[r²SCAN] K₂Pt(CN)₄I₂ (#14): K_0 = 13 GPa
[r²SCAN] Na₃Ca₃AlP₄ (#186): K_0 = 45 GPa
[r²SCAN] GaAlS₃ (#9): K_0 = 37 GPa
[r2SCAN+rVV10] C₁₈H₃₂Cl₂CoN₁₂O₄ (#2): K_0 = 14 GPa